Computed values

orthorhombic Ge₃Si₂C (Imm2), at a pressure of 5 GPa by PBEsol → DOS within ~0.2 eV of EF 0.096 states/eV per atom
tetragonal Ga₄AlAs₅ (I4̄m2) by PBE → volume per atom 23.7 Å3/atom
hexagonal germanium(II) selenide (P6₃mc) by PET-OMat-S (machine-learned potential) (remark: doubtful: it includes the strain energy of another functional's geometry) → E_form -0.12 eV/atom [experimental value: GeSe (Pnma): formation enthalpy -50.3 kJ/mol (298.15 K)]
tetragonal Ba₃PbHf₂O₉ (P4/mmm) by PBEsol (remark: without LO-TO splitting) → highest Γ-point phonon frequency 728 cm^-1
tetragonal zirconium orthogermanate (P4̄m2), at a pressure of 6 GPa by PBEsol → calculated direct band gap 1.207 eV
rhombohedral Sn₃Ge₃P₈ (R3̄m) by MACE-MPA-0 (machine-learned potential) (remark: without LO-TO splitting) → highest Γ-point phonon frequency 319 cm^-1
hexagonal trirubidium antimonide, -4.5% strain along [11̄00], no Poisson relaxation by PBEsol → elastic strain energy 7.155 meV atom⁻¹, uniaxial stress (+ tensile, − compressive) -1.117 GPa
In3GaO6 (R3), +2% biaxial strain in the (0001) plane by PBE → mean in-plane normal stress in the tension-positive convention 6.152 GPa
trigonal Ba₃CdSb₂O₉ (P3̄m1) by SevenNet-0 (machine-learned potential) → GH 59.30 GPa, Hill-averaged Young's modulus 151.3 GPa, elastic stiffness constant C11 195.5 GPa, elastic stiffness constant C12 70.45 GPa, elastic stiffness constant C13 70.29 GPa, elastic stiffness constant C33 197.3 GPa
cubic GeSnO₃ (Pm3̄m) by rSCAN (remark: without LO-TO splitting) → highest Γ-point phonon frequency 780 cm^-1
orthorhombic barium ferroniobate (Amm2), -1.5% (001) biaxial strain by CHGNet 0.3.0 (machine-learned potential) → elastic strain energy 3.963 meV atom⁻¹, mean in-plane normal stress in the tension-positive convention -3.156 GPa
cubic Mg₃Ni₂₀P₆ (Fm3̄m) by PBE → calculated k-mesh bandgap (can be wider than the actual bandgap, values under 0.1 eV given as 0) 0.00 eV
orthorhombic SnGe₃S₄ (Cmmm) by PBEsol → volume per atom 20.9 Å3/atom
monoclinic BiSbS₃ (C2), +2% (001) biaxial strain by HSE06@PBE → calculated direct band gap 1.912 eV
hexagonal IrAs (P6₃/mmc), lattice parameters set to CoAs values by PBEsol → DOS within ~0.2 eV of EF 0.400 states/eV per atom, average band velocity magnitude at EF 8.520 10⁵ m/s
tetragonal CdSnS₂ (P4mm) by LDA → average band velocity magnitude at EF 3.933 10⁵ m/s